{"formula": "Sc substituting for Al at the Σ5 (210)[001] symmetric tilt grain boundary in L12 Al3Sc", "case": "substituting for Al 1.9 Å from the boundary plane, one antisite atom per 1.12 nm²", "xc": "DFT-r2SCAN", "remark": "not checked against measurements", "segregation energy from a substitutional site in bulk Al3Sc (negative if bound) [eV]": -0.46}
{"formula": "Cl substituting for Al at the coincidence interface of Al3Sc(111) with two sheets of graphene", "case": "one solute atom per 0.87 nm², matched at 3:16 surface cells, rotated by 30°, graphene strained by 1.8% and 1.8%", "xc": "r2SCAN+rVV10", "remark": "not checked against measurements; an idealized interface, with no sites tried inside the graphene; the solute relaxes over 1 Å off that site", "segregation energy from a substitutional site in bulk Al3Sc (negative if bound) (most stable site) [eV]": -2.59}
{"formula": "substitutional Sc on Al sites at the Al3Sc(111)/TiN(111) interface (N-terminated TiN)", "case": "one antisite atom per 0.87 nm², matched at 1:4 surface cells, rotated by 0°, TiN strained by -3.4% and -3.4%", "xc": "DFT-r2SCAN", "remark": "not checked against measurements; an idealized interface, with no sites tried inside the TiN", "segregation energy from a substitutional site in bulk Al3Sc (negative if bound) (most stable site) [eV]": -1.70}